Simulation summary

formula, symmetry, case, functional, formation energy E_f [eV]
Sr3Sn5S12, Ia-3d, "neutral S vacancy, S-rich", r2SCAN+rVV10, 0.98
orthorhombic Sc7 Te1, Cmcm, "neutral Te vacancy (V_Te), Te-rich", r2SCAN meta-GGA, 3.79
SnP3, R-3m, "neutral Sn vacancy, Sn-rich", r2SCAN meta-GGA, 0.91
CaAg9In2, R-3m, "neutral In vacancy, In-rich", r2SCAN meta-GGA, 0.96
tetragonal Ni1 Rh5 V2, I4/mmm, "neutral vanadium vacancy (Vac_V), V-rich", r2SCAN meta-GGA, 2.92
Er4Rh7Ge6, Im-3m, "neutral Ge vacancy, Ge-rich", r2SCAN meta-GGA, 2.77
monoclinic Ba2 Cu2 O13 P2 Te2, C2/c, "neutral O vacancy (V_O), site 8f at 0.14 0.19 0.93, O-rich", r2SCAN meta-GGA, 2.82
rock-salt ZrC, Fm-3m, "neutral Zr vacancy, Zr-rich", r2SCAN meta-GGA, 8.46
L10 titanium aluminide, -, "neutral Al vacancy (V_Al), Al-rich", r2SCAN meta-GGA, 2.89
orthorhombic Ru1 Sc3 Si3, Pnma, "neutral Ru vacancy (V_Ru), Ru-rich", r2SCAN meta-GGA, 2.99
Gd2Mo4O15, P-1, "neutral O vacancy, site 2i at 0.11 0.88 0.17, O-rich", r2SCAN meta-GGA, 3.19
hexagonal Al5 C3 N1, P6_3mc, "neutral N vacancy (V_N), N-rich", r2SCAN meta-GGA, 5.18
Lu2Ge2O7, P41212, "neutral Ge vacancy, Ge-rich", r2SCAN meta-GGA, 9.38
trigonal H2 O6 P2 Pu1, P-3m1, "neutral P vacancy (V_P), P-rich", r2SCAN+rVV10, 7.23
tetragonal Au3 Ga4 La2 Sn1, P-4m2, "neutral Sn vacancy (V_Sn), Sn-rich", r2SCAN meta-GGA, 0.62
yavapaiite-type BaGe(PO4)2, C2/m, "neutral P vacancy, P-rich", r2SCAN meta-GGA, 12.91